| Formula | Symmetry | Theory | Magnetic moment [μ_B/atom] |
|---|---|---|---|
| KNaMn₂O₄ | C2/m, No. 12 | r2SCAN+rVV10 | 0.0 |